harmonic transition-state theory on rev-vdW-DF2 predicts that the reaction Ru(chd)(CO)3* → Ru(CO)3* + chd* on Ru(0001) precovered with 1.3 chd per nm² (1.59 nm² cell, chd: 1,3-cyclohexadiene) (remark: this method missed its lab check on clean surfaces' barriers; the search may have missed a lower arrangement of the layer; may be too fast, as any rise to the separated fragments isn't counted) has a log10(k_1/s⁻¹), forward step, T = 200 °C of 2.4, a log10(k_1/s⁻¹), forward step, T = 300 °C of 4.5, a log10(k_1/s⁻¹), forward step, T = 400 °C of 6.0 and a log10(s_r) at 300 °C, with s_r the reactive sticking coefficient without blocking by the layer of 0.0.

harmonic transition-state theory on rev-vdW-DF2 predicts that the reaction Ti(CH3)* + H* → Ti* + CH4* on Si-terminated C49-TiSi2(021) (axes a < c < b) (remark: this method missed its lab check on barriers; the saddle is only one stage's, and another may be higher; DFT didn't follow the whole path) has a log₁₀(k_1/s⁻¹), forward step, per site with θ = 1 for each adsorbed reactant, T = 200 °C of 4.2, a log₁₀(k_1/s⁻¹), forward step, per site with θ = 1 for each adsorbed reactant, T = 300 °C of 6.0, a log₁₀(k_1/s⁻¹), forward step, per site with θ = 1 for each adsorbed reactant, T = 400 °C of 7.2 and a log10 of the backward rate constant in site⁻¹ s⁻¹ at 300 °C and unit coverages of 5.8.